Simulation summary

Crystal, Symmetry, System, Functional, Remark, CBM depth below vacuum [eV], measured
CsLiTlBi, R3m, "(11-20) face, 9.8 Å film", r²SCAN, -, 2.5, -
MnCoO4, Imma, "(110) face, 8.0 Å film", PBEsol, doubtful, 5.8, -
Rb2AgRhCl6, P-3m1, "(11-20) face, 10.4 Å film", LDA, -, 4.6, -
SnPtO4, I4_1md, "(110) face, 9.3 Å film", r2SCAN+rVV10, -, 6.4, -
TeP2O6F2, P-3, "sheet, 2 layers", N12-SX, -, 2.7, -
In2Al3As5, Cm, "(010) face, 4.1 Å film", r²SCAN, -, 3.5, -
KGaH2, Cmcm, "(001) face, 13.5 Å film", LDA, -, 2.3, -
SnGe4S2Te3, R3m, "(11-20) face, 4.1 Å film", r²SCAN, -, 3.9, -
PbSnTe2, Amm2, "isolated sheet, 2 layers", rev-vdW-DF2, doubtful, 3.5, -
Sn2PtSe6, P-31m, "isolated sheet, 4 layers", r2SCAN+rVV10+SOC, -, 4.8, -
InP, P4_2/mnm, "(100) face, 7.2 Å film", r2SCAN+D3(BJ)-ATM, -, 3.9, "InP (F-43m): electron affinity = 4.3 eV ((100) face, cleaned and annealed surface, UV photoemission)"
CaPS3, -, isolated sheet, LDA, -, 4.3, -
Cd2Zn3S3Se2, Imm2, "(100) face, 4.0 Å film", WC, -, 3.2, -
ZrSnO4, I-4m2, "(100) face, 9.9 Å film", r²SCAN, -, 3.8, -
MgCoO3, R-3, "(10-11) face, 8.1 Å film", r2SCAN+rVV10, -, 4.5, -
Ga2AlAs3, C2, "(100) face, 18.0 Å film", PBEsol+D3, -, 4.1, -
KAuSe, Cmcm, "(010) face, 16.3 Å film", HSE06, -, 2.2, -
Pt2S3Se, -, "neutral S-on-Se antisite in a sheet, 36-atom cell", optPBE-vdW, doubtful, 4.7, -
RhAsTe, P2_13, "(001) face, 6.2 Å film", LDA, -, 4.8, -
YScInN3, Pmmn, "(010) face, 9.4 Å film", HSE06, -, 2.0, -
SiSn, C2, "(100) face, 13.2 Å film, hydrogen-capped", vdW-DF3-opt1, -, 3.7, -
Ca2PF, Pmmn, "(010) surface, 8.5 Å film", HSE12s, -, 1.6, -
GaAl4AsSb4, Imm2, "(010) face, 10.7 Å film", vdW-DF3-opt1, -, 4.3, -
Hf2FePtSb2, I-42d, "(110) face, 8.8 Å film", r²SCAN, -, 4.0, -
KNa2P, Fm-3m, "(110) surface, 10.1 Å film", HSE06, -, 2.1, -
ramsdellite-type TiO2, -, "(100) face, 9.4 Å film", PBEsol, -, 5.2, "TiO2 (phase not stated): electron affinity = 4.2 eV (approximate, solar cell photoanode)"
In3As2Sb, Cmc2_1, "(110) face, 8.6 Å film", LDA, -, 4.2, -
zinc-blende BeO, -, "(110) face, 10.8 Å film", rMGGAC, -, 0.8, BeO (P63mc): electron affinity = 1.5 eV
Ag2TlAsS4, I222, "(010) face, 16.9 Å film", HISS, "doubtful: the cells may differ in a second way, such as a distortion that only some of them made, so their differences needn't come from the stated change", 3.9, -
TiSnPtS6, Cm, "isolated sheet, 1 layer", LDA, -, 5.5, -
Li2ZrF6, P-31m, "(11-20) surface, 10.0 Å film", HSE06, -, 1.7, -
CaZnO2, Pnma, "(001) surface, 16.0 Å film", HSE06, -, 3.8, -